1. a-Si2N2O with NH2, OH and NH surface densities of 1.7, 3.4 and 3.4 nm⁻², reaction N-H* + B2H6 → N-B2H5* + H2, slab cell with a surface area of 1.18 nm²: ωB97M-V//r2SCAN+rVV10 (remark: r2SCAN+rVV10 missed its lab check on barriers; a lower path may exist; its edge-sharing tetrahedra may be unusually reactive; one patch of a glass that a learned potential made; other bonds change too; the slab has a lower form) activation barrier (from the adsorbed state) 1.52 eV, transition-state energy (relative to the separated reactants) 1.10 eV, largest barrier from a minimum on the path itself 1.57 eV
2. CF3CH2CF2 + F channel of gas-phase CF3CH2CF3 dissociation, parent molecule: 1,1,1,3,3,3-hexafluoropropane: PBE0-D3(BJ)//ωB97X-D3(BJ) (remark: not checked against measurements) bond dissociation energy at 0 K 5.19 eV
3. gaseous SiMe3(StBu), name: (tert-butanethiolato)trimethylsilane: B2GP-PLYP-D3(BJ)//ωB97X-D3(BJ) (remark: not checked against measurements) vertical ionization energy 8.38 eV, adiabatic ionization energy 8.07 eV, adiabatic electron affinity (the anion is in loosely held pieces) 0.04 eV, anion vertical detachment energy (the anion is in loosely held pieces) 3.04 eV
4. perovskite SrTiO3 with 1 C for Ti in 4 formula units, stress-free, space group P1, pseudocubic axes a ≤ b ≤ c: PBEsol on r2SCAN+rVV10 geometries (remark: not checked against measurements) mean Born effective charge of Ti along a 5.16 e, mean Born effective charge of Ti along b 5.28 e, mean Born effective charge of Ti along c 5.63 e, mean Born effective charge of O along a -2.36 e, mean Born effective charge of O along b -2.42 e, mean Born effective charge of O along c -2.43 e
5. HZO (space group Pc), interstitial Mn (Mn_i) diffusion, an ordered alloy, path: the lowest for long-range travel along one line, charge +3: DFT (PBEsol) (remark: a rival form or path lies close; the supercell may bias an open shell's anisotropy; not checked against measurements) slope of the migration barrier with tensile biaxial strain in the (001) plane -85 meV/%, slope of the migration barrier with tensile strain under uniaxial stress along [100] -68 meV/%
6. beta-silicon carbide, Gd dopant on a Si site, q = -1: DFT (PBEsol) (remark: from a small supercell, whose images affect the defect strongly) on-site force constant of Gd (in any direction) 22.4 eV/Å²
7. hydroxylated α-cristobalite SiO2(101) (single silanols, 4.9 OH/nm²), Zr atom (in C4H14N3Zr; bonded to 3 N, and to 2 O of the surface) of the adsorbed product of the step O-Zr(NMe2)3* + NH3 → O-Zr(NH2)(NMe2)2* + HNMe2 (earlier: Zr(NMe2)4 binds at O-H and loses NMe2 as HNMe2), at a coverage of 0.61/nm²: r2SCAN ΔSCF on r2SCAN+rVV10 geometries (remark: its lab check passed, but had no case like this; its calibration, in a metal, may not carry over; the product may have lower forms; less sure for a transition metal in a compound) core-level Zr 3d5/2 binding energy (from the vacuum level of the adsorbate-free surface, calibrated to one measured line) 186.24 eV
8. dissociation of adsorbed SiH3N(CH3)2 into adsorbed N(CH3)2 and SiH3 on the Si-terminated Mo3Si(110) surface: harmonic transition-state theory on RPBE//rev-vdW-DF2 (remark: the barrier may be too low, as DFT didn't follow the whole path) log10 of the forward rate constant in s⁻¹ (200 °C) -2.4, log10 of the forward rate constant in s⁻¹ (300 °C) 0.5, log10 of the forward rate constant in s⁻¹ (400 °C) 2.5, log10 of the backward rate constant in s⁻¹ (300 °C, per site at unit coverages) 3.4, log10 of the reaction probability per collision from the gas (300 °C) -9.4
9. grain-boundary Ti in fcc Ir, S11 (113)[1-10] symmetric tilt boundary, one impurity atom per 0.86 nm²: r2SCAN meta-GGA (remark: only its sign was checked against measurements) Rice-Wang change in the work of separation per solute atom (negative if embrittling) (solute at its most stable site on either fracture surface) -0.13 eV, change in the work of separation per area (solute at its most stable site on either fracture surface) -0.02 J/m²
10. amorphous gallium-zinc oxide (1:2 Ga:Zn), O atom (neighbours Ga at 1.85 Å (which has 3 O), Ga at 1.92 Å (4 O), Ga at 1.94 Å (4 O); 2.56 Å from the defect) at an O vacancy (charge +1; the missing O was bonded to 1 Ga and 2 Zn; nearest metals Zn at 1.6 Å, Ga at 1.8 Å, Zn at 2.4 Å, Ga at 3.2 Å and Zn at 3.4 Å): LAK on r2SCAN geometries (remark: not checked against measurements; a learned potential made the glass; this form is never the stable one in HSE06) isotropic ¹⁷O hyperfine coupling -50.3 MHz, principal ¹⁷O hyperfine value (smallest in size) -39.3 MHz, principal ¹⁷O hyperfine value (middle in size) -39.7 MHz, principal ¹⁷O hyperfine value (largest in size) -71.8 MHz
11. gas-phase DEA reaction InH(OH) + e⁻ → In(OH)⁻ + H: ωB97M-V//ωB97X-D3(BJ) (remark: not checked against measurements) thermochemical threshold energy at 0 K 0.86 eV
12. gas-phase dissociation GaCl3(PMe3) → GaCl3 + PMe3: PBE0-D3(BJ)//ωB97X-D3(BJ) (remark: not checked against measurements) bond dissociation energy at 0 K 1.65 eV
13. gaseous SeBr, name: selenium monobromide: r2SCAN-D4//ωB97X-D3(BJ) (remark: not checked against measurements) vertical ionization energy 9.07 eV, adiabatic ionization energy 9.02 eV, vertical electron affinity 2.22 eV, adiabatic electron affinity 2.34 eV, anion vertical detachment energy 2.41 eV
14. HexSH adsorbed on bare monoclinic WO3(001), not dissociated, surface concentration 0.92E14 cm-2: r2SCAN+rVV10 shortest bond from adsorbate S to surface W 2.82 Å, largest change in C-H bond length on adsorption 0.010 Å, largest change in S-C bond length on adsorption 0.010 Å
15. 56° (-1 1 -10)/(1 0 1) asymmetric grain boundary in C11b MoSi2: r2SCAN + Landauer transport (remark: this method missed its lab check on pure metals' clean boundaries; a form of nearly equal energy has another resistance; sensitive to the cell, as the crystal has few channels) specific resistance 22.5 fΩ m², mean electron reflection probability (incident from the (-1 1 -10) grain) 74.8 %, mean electron reflection probability (incident from the (1 0 1) grain) 73.8 %, Landauer conductance per area 0.03303 ×10¹⁵ S/m²
16. fluorinated α-Al2O3(0001), with 15.3 F per nm², reaction Al(OH)3* → Al vacancy + Al(OH)3(g) at a top Al atom (originally bonded to 3 O and 3 F), 1.37 nm² cell: RPBE//r2SCAN+rVV10 (remark: not checked against measurements) desorption energy of the etch product 2.62 eV